First-principles data

Ta self-diffusion in bulk bcc Ta
functional: r2SCAN
remark: this method missed its lab check
migration barrier of the Ta vacancy: 0.82 eV
migration barrier of the Ta self-interstitial: 0.00 eV